Computed values

methylated amorphous SiO2 (a model of SiOCH), with 2.8 Si-CH3 and 1.4 OH per nm², reaction triazole → C2H2N3* + H* (by N-H scission, opening one of the surface's Si-O bonds; triazole = 1,2,4-triazole), 1.45 nm² cell, gas at 10 Pa by transition-state theory on optB88-vdW//r2SCAN+rVV10 (remark: r2SCAN+rVV10 missed its lab check on sticking probabilities; one patch of a glass that a learned potential made; the slab may have a lower form; with estimated vibrations) => log10 of the surface reaction rate constant relative to the adsorbed state, k in s⁻¹, T = 250 °C -8.7